rev-vdW-DF2 run on otherwise H-covered Si(001)-2×1, band of the Ge-H stretch of GeH2 bonded to two Si (the higher in wavenumber of 2 such; one mode per cell) at the reacting site before the step Cl* + H* → HCl(g) (with one atom from each of two neighbouring top atoms that aren't dimerised (GeH-Cl and GeH-H); each site atom also has an outer H), 2.4 nm² cell (remark: not checked against measurements) finished: infrared intensity per cell for polarization perpendicular to the surface = 1.7 km/mol